HfO2/SiO2/Si(001), O atom (bonded to 1 Si at 1.69 Å and 2 Hf at 1.99 to 2.32 Å; 2.0 Å from the defect's centre; 0.3 Å into the amorphous SiO2 from the SiO2/HfO2 interface nearest the channel's upper face) at an O vacancy (charge 0; 0.5 Å into the amorphous SiO2 from the SiO2/HfO2 interface nearest the channel's upper face) in a stack by HSE06 ΔSCF (remark: atoms' shifts narrowly missed their lab check; one small model of the interface; a final state kept from drawing electrons into an empty level) => O 1s XPS peak shift on the binding-energy scale, measured from the mean position inside the defect-free amorphous SiO2 covering the top of the channel 0.27 eV
rutile GeO2 in P42/mnm, Si–Ga defect pair (SiGe–GaGe), charge 0, spin 1/2, about Cs symmetry, nucleus: Ge with 6 O at 1.83 to 2.05 Å, 2.05 Å from the atom with the most spin by DD-PBE0 on HSE06 geometries (remark: the isotropic part lacks core polarization) => ⁷³Ge Fermi contact hyperfine interaction 4.25 MHz, anisotropic ⁷³Ge hyperfine coupling constant b (A∥ = a + 2b) 0.16 MHz
rutile TiO2, Ag substitutional on Ti (AgTi), charge -2, spin 1/2, about C2h symmetry, nucleus: Ti with 6 O at 1.81 to 2.03 Å, 2.95 Å from the atom with the most spin, mean of 2 alike by PBEsol on HSE06 geometries (remark: not checked against measurements) => ⁴⁷Ti QCC 28.6 MHz
baddeleyite-type HfO2, Tc on Hf's site, charge -1, spin 1, about C1 symmetry, nucleus: O with 3 Hf at 2.12 to 2.23 Å and 1 Tc at 2.23 Å, 2.23 Å from the atom with the most spin by r2SCAN on HSE06 geometries => CQ(¹⁷O) -1.47 MHz, Voronoi spin population of the atom 0.028 electrons